Q: What does r²SCAN give for a neutral K vacancy defect (VK) in K2MgCoH6 (space group #147) (30-atom host supercell)?
A: The average displacement of first-nearest-neighbor atoms away from the defect site is 0.132 Å and the largest displacement of a host atom is 0.232 Å.

Q: What does r²SCAN give for a neutral Sb-on-In antisite (SbIn) (next to 3 P and 1 Sb) in In2Ga4P3Sb3 (space group #156) (48-atom host supercell)?
A: The average displacement of first-nearest-neighbor atoms away from the defect site is 0.119 Å and the largest displacement of a host atom is 0.149 Å.

Q: What does r²SCAN give for a neutral O vacancy defect (VO) (site 1 of 4) in LiSb3O8 (space group #14) (48-atom host supercell)?
A: The average displacement of first-nearest-neighbor atoms away from the defect site is 0.002 Å and the largest displacement of a host atom is 0.395 Å.

Q: What does r²SCAN give for a neutral Cl vacancy defect (VCl) (site 2 of 2) in KNa2LaCl6 (space group #146) (30-atom host supercell)?
A: The average displacement of first-nearest-neighbor atoms away from the defect site is -0.053 Å and the largest displacement of a host atom is 0.206 Å.